Within transition-state theory on r²SCAN+rVV10, the reaction Hf-O + H2O → Hf-OH + H-O of one molecule with one Hf-O bond in HfSiO₄ with an amorphous structure (local geometry of one bond selected for a low transition state: length 2.1 Å, Hf–O–Hf angles involving it 97° and 108°, 5 O nearest neighbours at the attacked Hf, 3 Hf at the leaving O) (remark: not checked against measurements; a learned potential made the glass; the search is unsure in glasses with a metal; the attacked bond doesn't fully break; no tunnelling or back reaction) is found to have a lg k at 400 °C (rate constant k in s⁻¹, reactant molecule already beside the bond) of 10.2, a base-10 logarithm of the per-bond reaction rate in s⁻¹ under equilibrium with the gas phase (p = 1 bar, T = 400 °C) of 10.2, a lg k at 900 °C (rate constant k in s⁻¹, reactant molecule already beside the bond) of 11.4 and a base-10 logarithm of the per-bond reaction rate in s⁻¹ under equilibrium with the gas phase (p = 1 bar, T = 900 °C) of 8.8. Cr on In's site in bixbyite In2O3 [Ia-3] (charge 0, spin 3/2, on the In site with 6 O at a mean 2.18 Å, about S6 symmetry, nucleus: In with 6 O at 2.13 to 2.23 Å, 3.31 Å from the atom with the most spin, mean of 6 alike) was studied in DFT-HSE06 (remark: the isotropic part lacks core polarization), where its ¹¹⁵In isotropic hyperfine constant equals 37.4 MHz and its ¹¹⁵In dipolar hyperfine coupling T (A∥ = A_iso + 2T) equals 1.07 MHz. Within B2GP-PLYP-D3(BJ)//ωB97X-D3(BJ), gaseous Si(OMe)2(OtBu) (name: (tert-butoxo)dimethoxosilicon) (remark: not checked against measurements) is found to have a first vertical ionization energy of 7.29 eV, an IP_ad of 5.71 eV, a VEA of 0.33 eV, an adiabatic EA of 1.27 eV and a vertical photodetachment energy of the anion of 2.14 eV. the gas-phase dissociative ionization e⁻ + Al(nPr)Cl → Al(nPr)⁺ + Cl + 2 e⁻ was studied in ωB97M-V//ωB97X-D3(BJ) (remark: not checked against measurements), where its thermodynamic energy threshold E_thr at 0 K equals 10.89 eV. thermal ALD of rhodium on Rh(111) from (acetylacetonato)(1,5-cyclooctadiene)rhodium and N₂H₄ (doses: 10 Pa for 2 s then 100 Pa for 10 s, with 5 s purges, acac: acetylacetonate, cod: 1,5-cyclooctadiene) was studied in a mean-field microkinetic model on r²SCAN+rVV10//rev-vdW-DF2 (worse than guessing on published processes) (remark: this model missed its lab check; the model has no sink for the precursor's carbon, so any that stays limits growth; the slab's lower magnetic state isn't used; near this end, the cycles swing, perhaps falsely, and their mean is taken), where its lower bound of the atomic layer deposition temperature window, scanned over 50–400 °C equals 375 °C. An O atom (bonded to 2 In and 2 Zn; 3.15 Å from the defect) at interstitial H (charge -1; as H on metal; nearest metals Zn at 1.7 Å, Zn at 1.7 Å, In at 2.6 Å, Zn at 2.8 Å and Zn at 3.0 Å) in amorphous In-Zn oxide (In:Zn = 1:3) was studied in DFT-r2SCAN (remark: such values missed their lab check; a learned potential made the glass; usually not the lowest form at this charge; includes a lasting rearrangement of the glass), where its C_Q(¹⁷O) equals 1.53 MHz and its EFG asymmetry parameter η equals 0.73. The point defect Si(N) in gallium mononitride (GaN) (N↑ − N↓ equivalent to 1 μB at q = +2 and 2 μB at q = +1, higher-lying local minimum at q = +1) was studied in HISS (remark: it has rearranged away from the named sites; one charge is never the lowest (negative U); the same atoms are lower as another defect), where its mass-weighted lattice relaxation ΔQ between the +2 and +1 charge states equals 3.67 amu^½ Å and its largest atomic displacement between the +2 and +1 charge states equals 0.36 angstrom. Interstitial H in HfO2 [Pca21] (net spin 1 μB at charge 0 and 0 μB at charge -1, in a metastable form at charge 0) was studied in r²SCAN + one-dimensional multiphonon theory with HSE06 coupling (remark: one charge is never the lowest (negative U); from an extrapolated curve; other routes probably dominate; near or past the s-wave limit, so it only shows fast capture; such values missed their lab check badly, and real capture can be far faster), where its direct MPE hole capture cross section at 300 K (initial charge -1) equals 1.9e-13 cm². Within LAK + Landauer transport, the (112̄2)[11̄00] symmetric tilt GB in hcp Os (remark: the same calculation in r2SCAN missed its lab check) is found to have a specific resistance of 0.569 fΩ m², a mean electron reflectivity of 43.3 % and a Landauer conductance divided by cross-sectional area of 0.7611 ×10¹⁵ S/m². Within RPBE, a Ga dangling bond (backed by two As and one O) near the interface of Al2O3 on cation-terminated In0.5Ga0.5As(001) (0.5 Å into the In0.5Ga0.5As from interface 2, the lower cation-terminated (001) face of In0.5Ga0.5As against Al2O3, total charge 0, reaction: Ga• + HCl → Ga-Cl + H) (remark: one path at one site in one model; the dangling bond's spin starts on another atom; the released atom ends up bonded, not free; not checked against measurements) is found to have a relative energy of the initial state (zero: separated neutral dangling bond and HCl gas molecule) of 0.93 eV, an E_TS relative to neutral DB + HCl(g) of 1.03 eV and a ΔE_rxn (separated reactants → separated products) of 1.32 eV. The point defect Ni(B) in zinc-blende boron monoarsenide (charge state -1, 2 unpaired electrons, free-carrier scattering neglected, defect concentration 1 × 10²⁰ cm⁻³) was studied in HSE06 (partly with r²SCAN force constants) + T-matrix and Boltzmann transport (remark: the same calculation in r2SCAN missed its lab check on dopants that give free carriers; leaves out scattering by the defect's spin or reorientation; from a small supercell, whose images affect the defect strongly; rough, as an atom is too loosely held to be harmonic), where its mean phonon-defect scattering rate τ⁻¹ at 1.5 THz from the force-constant perturbation V_K alone equals 38 ns⁻¹, its mean phonon-defect scattering rate τ⁻¹ at 2 THz from the force-constant perturbation V_K alone equals 33 ns⁻¹, its mean phonon-defect scattering rate τ⁻¹ at 3 THz from the force-constant perturbation V_K alone equals 30 ns⁻¹, its mean phonon-defect scattering rate τ⁻¹ at 4 THz from the force-constant perturbation V_K alone equals 58 ns⁻¹, its mean phonon-defect scattering rate τ⁻¹ at 6 THz from the force-constant perturbation V_K alone equals 73 ns⁻¹ and its mean phonon-defect scattering rate τ⁻¹ at 8 THz from the force-constant perturbation V_K alone equals 65 ns⁻¹. ZrO₂:(Lu,Ta) in the polar Pca2₁ phase, on 3.12% and 3.12% of cation sites respectively (0 GPa, one Zr₃₀LuTaO₆₄ quasirandom supercell, spatially uniform +P to −P switching, tetragonal pathway) was studied in r²SCAN+rVV10, where its mean anion shift relative to the cation sublattice equals 0.575 angstrom and its anion effective charge Z_eff averaged over its displacement equals -1.97 e. Within DFT (LDA), anatase TiO2 with 2 Y for Ti and 2 interstitial H in 8 formula units (lowest arrangement found, stress-free, space group P1, the ideal anatase cell's axes a ≤ b) (remark: not checked against measurements; the anatase cell is partly reconstructed) is found to have a cell length a of 3.557 angstrom, a b of 3.764 angstrom, a unit-cell dimension c of 10.791 angstrom, a V/Z of 35.61 Å3 and a maximum absolute deviation of the lattice angles α, β, γ from 90° of 9.4 degrees. An O atom (in HO2; bonded to O, and to 2 Ru of the surface) of reacted O2 (turned into HO2 (with H from the slab, on Ru)) on Ru(0001) with 1 ML of H in fcc sites (θ = 0.99 nm⁻²) was studied in r²SCAN ΔSCF on r²SCAN+rVV10 geometries (remark: other products may be lower), where its O 1s BE (vs. E_F, one-point calibration to experiment) equals 531.35 eV. the Y + Sb system (two neutral atoms in free space) (minimum-energy electronic state among those found) was studied in scalar-relativistic r²SCAN, where its excitation energy from the lowest to the next electron configuration found at 2.4 Å equals 0.64 eV. Within rev-vdW-DF2//r²SCAN+rVV10, the reaction O-Hf(MeCp)2(OMe)* + H2O → O-Hf(MeCp)2(OH)* + MeOH (co-reactant's ligand exchange; following O-H* + Hf(MeCp)2Me(OMe) → O-Hf(MeCp)2(OMe)* + CH4; the grafted Hf is bonded to one O of the surface) on OH-terminated α-cristobalite SiO₂(101), 4.9 single SiOH/nm² (1.63 nm² surface cell) (remark: not checked against measurements) is found to have an adsorption energy prior to reaction, negative for binding of -0.70 eV, a reaction energy from separated reactants to separated products of 0.06 eV, a reaction energy at the most stable site found, from separated reactants to separated products of -0.07 eV, a reaction energy from separated reactants to adsorbed products, before desorption of -0.05 eV and a ΔE_des of the gaseous product of 0.11 eV. tetragonal (P42/nmc) HfO2 with Ti on 6.25% of the cation sites (clamped to the polar phase's (001) plane at -2% biaxial strain, in its own lowest orientation, one quasi-random Hf30Ti2O64 cell) was studied in DFT-PBEsol (remark: the same calculation in r2SCAN+rVV10 missed its lab check; the tetragonal cell is distorted, and is tetragonal only on average), where its ΔE vs. polar Pca21 film equals 38.9 meV per formula unit. the (10-12)[1-210] symmetric tilt grain boundary in hcp Hf was studied in PBEsol + Landauer transport (remark: the same calculation in r2SCAN missed its lab check), where its specific resistance equals 1.07 fΩ m², its mean electron reflectivity equals 37.8 % and its Landauer conductance divided by cross-sectional area equals 0.3515 ×10¹⁵ S/m². Within r²SCAN with HSE06 band edges, the point defect Ge(B) in boron nitride (BN) [F4̄3m, cubic] (at the chemical-potential limit giving the lowest formation energy, Δμ(Ge) = 0 eV, Δμ(B) = -1.6 eV (elemental references)) (remark: not converged with the cell's size; not checked against measurements) is found to have a defect formation energy at the valence band maximum (q = +1) of 1.72 eV, a defect formation energy at the valence band maximum (q = -1) of 13.91 eV and a midgap formation energy of 4.61 eV. Within RPBE ΔSCF on r²SCAN+rVV10 geometries, a Hf atom (bonded to 4 N, and to 2 O of the surface) of intact adsorbed Hf(NMe2)4 on Mo(110) with half a monolayer of O adsorbed at three-fold hollows in a (2×1) pattern (θ = 0.89 nm⁻²) (remark: not checked against measurements; partly dissociated, with a bond stretched by over 18%; at best metastable, as a reacted form is lower; less sure for a transition metal in a compound) is found to have a core-level Hf 4f7/2 binding-energy shift (relative to Hf bonded to 4 N in gaseous Hf(NMe2)4, after adding the adsorbate-free surface's work function) of 0.65 eV. the gas-phase protolysis RuCp2 + CH3OH → Ru(CH3O)Cp + CpH was studied in ωB97M-V//ωB97X-D3(BJ), where its Eckart tunneling correction factor for the highest transition state at 100 °C equals 1, its Eckart tunneling correction factor for the highest transition state at 200 °C equals 1, its Eckart tunneling correction factor for the highest transition state at 300 °C equals 1 and its Eckart tunneling correction factor for the highest transition state at 400 °C equals 1. V_O + 2 H near the a-HfO₂/a-In₂O₃ interface (distance from interface 1 into the amorphous HfO₂: 5.4 Å) was studied in DFT-HSE06 (remark: one site in one model; not checked against measurements), where its E_bind(2 H) referenced to free atoms, positive for binding, q = +1 for both initial and final states equals 4.11 eV and its E_bind(2 H) referenced to free atoms, positive for binding, q = 0 for both initial and final states equals 5.69 eV. The point defect V(Hf)⁰ in hafnium(III) nitride (HfN) [Fm3̄m, cubic] (rich limits from the elemental reference phases or the onset of spontaneous vacancy formation, neglecting secondary compound phases) was studied in DFT-r2SCAN (remark: not checked against measurements), where its Hf-rich formation energy equals 0.89 eV and its N-rich formation energy equals 0.00 eV. The reaction Ga* + 3 F* + 3 HCOOH(g) → Ga vacancy + Ga(HCOO)3(g) + 3 HF(g) at a top Ga atom (originally bonded to 5 F) on 5-coordinated surface site of GaF₃ (011̄2) (2.01 nm² surface cell) was studied in rev-vdW-DF2//r²SCAN+rVV10 (remark: r2SCAN+rVV10 missed its lab check on which materials etch), where its overall reaction energy per removed atom equals 3.21 eV. a substrate-free MoS₂ monolayer with sulfur vacancies on 1/16 of its top-face S sites and adsorbed HfCl₄ (molecular adsorbate, areal density 0.72 nm⁻²) was studied in RPA@PBEsol//r²SCAN+rVV10 (remark: not checked against measurements), where its adsorption energy (negative if bound) equals -0.47 eV. Within TASK, L12 NbRh₃ (remark: not checked against measurements) is found to have a total Fermi surface area, summed over both spins of 33.9 Å⁻², a Fermi velocity averaged over the Fermi surface of 6.58 ×10⁵ m/s and an electronic density of states at the Fermi energy, N(E_F) of 0.514 states/(eV atom). Within harmonic transition-state theory on RPBE//rev-vdW-DF2, the dissociation of adsorbed CH₃C(CH)NCCH₃ into adsorbed CH₃C(CH)N and CH₃C on the Si-terminated CoSi₂(111) surface is found to have a log10 k_fwd (s⁻¹) at 200 °C of 5.0, a log10 k_fwd (s⁻¹) at 300 °C of 6.5, a log10 k_fwd (s⁻¹) at 400 °C of 7.6 and a log10 of the reverse rate constant in s⁻¹ at 300 °C, per site at unit coverages of 6.0. A Ga atom (bonded to 4 O at 1.83 to 1.91 Å) in amorphous In-Ga-O with In:Ga = 3:1 (melt-quench model no. 1, without defects) was studied in HSE06 on r²SCAN geometries (remark: such values missed their lab check; a learned potential made the glass), where its ⁷¹Ga quadrupolar coupling constant C_Q equals 14.1 MHz. Within DFT-r2SCAN, Te-doped 3C-SiC (F-43m, 7.6×10²⁰ cm⁻³, 1.56% of Si sites substituted) (periodic dopant array, charge state q = 0, cell fixed to the undoped r2SCAN lattice, local symmetry -43m) (remark: not checked against measurements) is found to have a mean bond distance between the tellurium atom and its first neighbours of 2.049 angstrom, a displacement of the Te atom from its ideal lattice site of 0.00 angstrom and a mean bond distance between the atom to be replaced and its first neighbours in the perfect host crystal of 1.887 angstrom. the aqueous conversion of [In(C5H7O2)(OH)(H2O)3]⁺ (octahedral, singlet, ligand bound by 2 carbonyl O) to [In(C5H7O2)(OH)(H2O)2]⁺ (trigonal bipyramidal, singlet, ligand bound by 2 carbonyl O) (balanced by liquid water; ligand, in any protonation state: acetylacetonate) was studied in PBE0-D3(BJ)/SMD//B3LYP-D4 with no outer waters (remark: not checked against measurements), where its standard Gibbs energy change at 25 °C equals 12.8 kJ mol⁻¹. Within DFT-r2SCAN, the point defect K(Si) in elemental silicon (Si) is found to have a d_min(K–Si), q = 0 of 2.77 angstrom, an off-center distance of the K dopant, charge state 0 of 1.29 angstrom, a d_min(K–Si), q = -1 of 2.77 angstrom and an off-center distance of the K dopant, charge state -1 of 1.31 angstrom. Within r²SCAN on r²SCAN+rVV10 geometries, an Al atom (in AlCl; bonded to Cl, and to 3 Co of the surface) of reacted AlCl3 (split into AlCl (on Co) and 2 × Cl (on Co)) on adsorbate-free Co (0001) facet (θ = 1.19 nm⁻²) (remark: other products may be lower) is found to have a ground-state q_Bader(Al) of 1.70 e, a QTAIM charge of Al in the presence of the core hole, including the hole's charge of 0.75 e and an adsorbate's uptake of Bader electrons in response to core ionisation (overstates the charge transfer) of 1.83.